amorphous InGaZnO4 quenched at 3 K/ps, O atom (bonded to 2 In, 1 Ga and 1 Zn at 1.89 to 2.43 Å), defect-free, quenched sample 5 by r2SCAN (remark: such values missed their lab check; a learned potential made the glass) => C_Q(¹⁷O) 3.11 MHz, ηQ 0.30
C (space group Fd-3m), N(C), charge +1, no free-carrier scattering by r²SCAN + T-matrix and Boltzmann transport (remark: this method missed its lab check on dopants that give free carriers) => critical defect concentration for a 10% drop in κL at 300 K 3e+19 cm⁻³, critical defect concentration for a 50% drop in κL at 300 K 8.5e+20 cm⁻³
amorphous HfO2 with 6.7 OH per nm², O atom (bonded to C, and to Hf of the surface) of intact adsorbed HCOOH, coverage 0.84 per nm² by PBEsol ΔSCF on r²SCAN+rVV10 geometries (remark: its lab check passed, but had no case like this; one small patch, and a learned potential made the glass; at best metastable, as a reacted form is lower; less sure, as electrons probably drifted into a level that the hole pulls down) => O 1s XPS binding energy referred to the vacuum level of the surface before adsorption and calibrated to a single measured peak 537.57 eV, XPS chemical shift of O 1s from the substrate component 3.06 eV
amorphous SiO2 film surface with an areal OH density of 4.1/nm², reaction C2H3O2* + H2O → AcOH + OH* at a full inhibitor layer of acetic acid (bound by AcOH + OH* → C2H3O2* + H2O; 3.4 per nm²), 1.45 nm² cell, gas at 10 Pa by transition-state theory on ωB97M-V//r²SCAN+rVV10 (remark: r2SCAN+rVV10 missed its lab check on layers' densities and losses; one patch of a glass that a learned potential made; the saddle covers only part of the step; the slab has a lower form) => activation energy for reaction out of the adsorbed state from the Arrhenius equation at 250 °C 0.55 eV, log10(k/s⁻¹) from the adsorbed state at 250 °C 6.3, decadic logarithm of the reverse reaction rate constant, k in s⁻¹, at 250 °C 6.5, log10 γ (γ = reaction probability per collision) at 250 °C -5.6
the reaction Mo((CH3)3CN)2(N(CH3)2)2(g) + Zn(C2H5)2(g) → Mo(s) + Zn(g) + 2 CH3C(CH2)CH3(g) + 2 C2H4(g) + 4 HCN(g) + 6 H2(g) by ωB97M(2) with measured sublimation enthalpies (remark: the same calculation in ωB97M-V missed its lab check) => ΔH_rxn(298 K) 8.63 eV
Fd-3m silicon host with carbon impurities at 3.12% occupancy of the Si site (1.5×10²¹ cm⁻³), periodic array of neutral dopants, at the undoped r2SCAN lattice, no spin-orbit coupling by LAK on r²SCAN geometries (remark: not checked against measurements) => calculated intrinsic band gap of the host material 1.137 eV, calculated lowest unoccupied minus highest occupied band energy in the doped supercell over the k-point set 1.147 eV
adsorbed Cu monomer on the p(2×2) buckled-dimer phase of clean Si(100), unreacted with the surface by rev-vdW-DF2 (remark: the same calculation in r2SCAN+rVV10 missed its lab check) => adsorption energy relative to the isolated gas-phase atom (positive = exothermic) 2.88 eV
m-ZrO2, K(i) by r²SCAN with HSE06 band edges + a polaron self-interaction correction (remark: a lower state may be missing; the host's gap may be too narrow) => charge-state transition level (+/0) referenced to the VBM 4.50 eV, charge-state transition level (+/0) under the CBM 0.70 eV
surface reaction O2(ad) → 2 O(ad) on Rh(111) with coadsorbed CH2CHCH2 (2.0 nm⁻²), 1.01 nm² cell by RPBE//rev-vdW-DF2 => ETS − EIS, with the adsorbed reactant as initial state 0.09 eV, reverse Ea relative to isolated adsorbed products 2.67 eV
AlClF2* → AlF2* + Cl* step on the Al-terminated γ-TiAl(110) slab by r²SCAN+rVV10//rev-vdW-DF2 (remark: the same calculation in rev-vdW-DF2 missed its lab check; the slab's lower magnetic state isn't used) => ETS − EIS, with the adsorbed reactant as initial state 0.58 eV, TS energy vs. gas-phase reactant -1.90 eV
bare Ru(0001), pentakis(dimethylamido)tantalum adsorbed on a full inhibitor layer of acetylacetone (enol) (bound by Hacac → C5H7O2* + ½ H2; 2.5 per nm²), 1.57 nm² cell by transition-state theory on rev-vdW-DF2//r²SCAN+rVV10 (remark: not checked against measurements; with estimated vibrations) => Arrhenius parameter Ea of molecular desorption at 250 °C 0.79 eV, log10 of the first-order rate constant for molecular desorption in s⁻¹ at 150 °C 10.2, log10 of the first-order rate constant for molecular desorption in s⁻¹ at 250 °C 12.0
borophosphosilicate glass with three B and two P to 14 Si (modelled as Si28B6P4O75), reaction B-O + H2O → B-OH + H-O of one molecule with one B-O bond, at one 1.36 Å bond picked for a low product, with the attacked B bonded to 3 O, and the leaving O to 1 B and 1 Si at an angle of 149° to the bond by rev-vdW-DF2 on r²SCAN+rVV10 geometries (remark: the same calculation in r2SCAN+rVV10 missed its lab check on reaction energies; the glass is a bond-switching model; other bonds change too) => energy of reaction from the separated gas molecule and glass, negative when energetically favored -0.80 eV